First-principles data

| Compound | Space group | System | Functional | Remark | Result |
|---|---|---|---|---|---|
| Cr5MnRh6 intermetallic | Cmmm | (010)-oriented surface, 16.9 Å thin film | PBEsol | not the ground state; doubtful | D(E) averaged from about 0.2 eV below to about 0.2 eV above EF 1.109 states/eV per atom; degree of spin polarisation around EF 9.83 %; maximum local spin moment 3.010 Bohr magnetons |
| zirconium selenide Zr3Se | - | (110)-oriented film, thickness of about 8 Å, with substitution of the outermost Zr by Sn | PBEsol | - | D(E) averaged from about 0.2 eV below to about 0.2 eV above EF 0.613 states/eV per atom |
| Co5BSi2(101) surface | I4/mcm | 9.6 Å thin film | PBEsol | - | D(E) averaged from about 0.2 eV below to about 0.2 eV above EF 1.000 states/eV per atom; degree of spin polarisation around EF -47.65 %; maximum local spin moment 1.014 Bohr magnetons |
| vanadium silicide V3Si2 | P4/mbm | (100)-oriented surface, 12.6 Å thin film | LDA | - | D(E) averaged from about 0.2 eV below to about 0.2 eV above EF 0.856 states/eV per atom |
| Ca4PtAu intermetallic | P4/mmm | (101)-oriented surface, 4.0 Å thin film | PBEsol | - | D(E) averaged from about 0.2 eV below to about 0.2 eV above EF 0.733 states/eV per atom |
| MnAuCuAl intermetallic | F-43m | (110)-oriented surface, 6.5 Å thin film | PBEsol | - | D(E) averaged from about 0.2 eV below to about 0.2 eV above EF 0.439 states/eV per atom; maximum local spin moment 3.866 Bohr magnetons |
| Sr2GeAsSb | P-1 | - | r²SCAN | - | D(E) averaged from about 0.2 eV below to about 0.2 eV above EF 0.116 states/eV per atom |
| YbNi4P2 | P42/mnm | (001) surface, 8.8 Å film | r2SCAN-L | - | D(E) averaged from about 0.2 eV below to about 0.2 eV above EF 0.814 states/eV per atom |
| Ti3Co2Cu | P-3m1 | (10-10) surface, 14.5 Å film | BEEF-vdW | - | D(E) averaged from about 0.2 eV below to about 0.2 eV above EF 1.107 states/eV per atom; degree of spin polarisation around EF 6.10 %; maximum local spin moment 0.592 Bohr magnetons |
| hafnium chromium silicide Hf2CrSi2 | P4/mbm | (100)-oriented surface, 6.4 Å thin film | HSE06 | - | D(E) averaged from about 0.2 eV below to about 0.2 eV above EF 0.409 states/eV per atom; degree of spin polarisation around EF -9.84 %; maximum local spin moment 3.439 Bohr magnetons |
| Ru2PtCuAl2 intermetallic | Cmmm | - | PBEsol | - | D(E) averaged from about 0.2 eV below to about 0.2 eV above EF 0.882 states/eV per atom; isotropic shear modulus μ (Hill approximation) 97.71 GPa; Young's modulus (Voigt–Reuss–Hill average) 255.9 GPa; Poisson's ratio (Hill) 0.310; polycrystalline longitudinal elastic wave velocity vl 5.721 km/s; transverse sound velocity vt of the polycrystalline aggregate 3.004 km/s |
| strontium nickel germanide SrNiGe2 | R-3m | - | HSE06 | - | D(E) averaged from about 0.2 eV below to about 0.2 eV above EF 0.254 states/eV per atom; mean Fermi speed 8.322 10⁵ m/s |
| ordered Sr0.5Ca1.5Zn(110) surface | P4mm | 7.9 Å thin film | PBEsol | doubtful | D(E) averaged from about 0.2 eV below to about 0.2 eV above EF 0.916 states/eV per atom |
| Rb2RuCl4Br2 | I4/mmm | - | PBEsol | - | D(E) averaged from about 0.2 eV below to about 0.2 eV above EF 0.632 states/eV per atom; degree of spin polarisation around EF -99.82 %; isotropic shear modulus μ (Hill approximation) 6.94 GPa; Young's modulus (Voigt–Reuss–Hill average) 17.88 GPa; elastic tensor component C11 24.80 GPa; elastic tensor component C12 7.14 GPa |
| VNiGa intermetallic | I4mm | - | LDA | - | D(E) averaged from about 0.2 eV below to about 0.2 eV above EF 0.697 states/eV per atom; mean Fermi speed 2.802 10⁵ m/s |
| bct tin(001) surface | I4/mmm | 16.9 Å thin film | WC | - | D(E) averaged from about 0.2 eV below to about 0.2 eV above EF 0.490 states/eV per atom |